Calculated properties

formula & symmetry & case & measured & method & remark & result \\
\hline
cesium tantalum bismuth sulfide (Cs$_{2}$TaBiS$_{6}$) & #225 & - & - & DFT-r2SCAN & - & density of states within about 0.2 eV of the Fermi level 0.768 states/eV per atom \\
Sc$_{4}$SSe$_{3}$Te$_{2}$ & - & nanosheet & - & DFT-PBE & - & calculated band gap 0.48 eV \\
GaIn$_{2}$SbAs$_{2}$ & #44 & - & - & DFT-PBE & - & formation energy -0.22 eV per atom \\
fluorite-type Ga$_{2}$Pt & - & - & - & DFT-PBEsol & - & density of states within about 0.2 eV of the Fermi level 0.375 states/eV per atom; mean Fermi velocity 10.72 10⁵ m/s \\
rhodium lead germanide (Rh$_{6}$PbGe) & #187 & +1.2% biaxial strain in the (0001) plane & - & SevenNet-0 (machine-learned potential) & - & volume 15.5 Å³ per atom \\
zirconium titanium nitride (Zr$_{2}$TiN$_{3}$) & #12 & C2/m order with 44% unlike pairs & - & BLYP & doubtful: it includes the strain energy of another functional's geometry & formation energy -1.64 eV per atom \\
gallium nitride (GaN) & #194 & - & GaN (wurtzite, P63mc): band gap 3.5 eV (300 K) & DFT-PBE & - & calculated smallest direct gap 1.367 eV \\
BiGe$_{2}$SbS$_{5}$ & - & nanosheet & - & SCAN & doubtful & ionization energy 5.73 eV \\